Simulation summary

r2SCAN with spin-orbit coupling in second variation predicts that HfCoAs2 (space group P-3m1) has a μ_orb of the most magnetic atom (r2SCAN) of 0.067 Bohr magnetons. r2SCAN with spin-orbit coupling in second variation predicts that the cobalt copper germanide Co2CuGe2 (space group Pmma, No. 51) has a μ_orb of the most magnetic atom (r2SCAN) of 0.025 Bohr magnetons.